chlorine-passivated silicon (001) surface with 2×1 periodicity, reaction GeH4(g) + Cl* → GeH3* + HCl(g) (exchange with a surface group; the two bonds swap partners) at a surface Si atom, periodic surface cell, 2.36 nm²
functional: transition-state theory on rev-vdW-DF2//r²SCAN+rVV10
remark: not checked against measurements
lg(r/s⁻¹) per free surface site, gas → TS, 1 Torr, 400 °C: -9.2
lg(r/s⁻¹) per free surface site, gas → TS, 1 Torr, 600 °C: -6.3
lg(r/s⁻¹) per free surface site, gas → TS, 1 Torr, 800 °C: -4.4
lg(r/s⁻¹) per free surface site, gas → TS, 1 Torr, 1000 °C: -3.2

amorphous SiO2 with a surface OH density of 4.1 nm⁻², etch step (*O)3SiF + FNO(g) → (*O)2SiF2 + *ONO (FNO breaking the Si-O back bond), Si site with initial bond lengths Si-F 1.58 Å and Si-O 1.60, 1.61, 1.63 Å, breaking the 1.60 Å bond, 1.45 nm² cell
functional: transition-state theory on HSE06-D3(BJ)//r²SCAN+rVV10 with a CCSD(T) cluster correction
remark: r2SCAN+rVV10 missed its lab check on barriers; a lower path may exist; one patch of a glass that a learned potential made; one site of one small amorphous model; the reference surface relaxed to a lower form; the surface is metastable, as it has a lower form
common logarithm of the rate in s⁻¹ per empty site for crossing the barrier from the gas at 1 Torr and 25 °C: -2.5
common logarithm of the rate in s⁻¹ per empty site for crossing the barrier from the gas at 1 Torr and 250 °C: -0.9
common logarithm of the rate in s⁻¹ per empty site for crossing the barrier from the gas at 1 Torr and 600 °C: 0.2
log10 of the rate constant in s⁻¹ for reaction from the adsorbed state at 25 °C: 1.7
log10 of the rate constant in s⁻¹ for reaction from the adsorbed state at 250 °C: 5.8
log10 of the rate constant in s⁻¹ for reaction from the adsorbed state at 600 °C: 7.9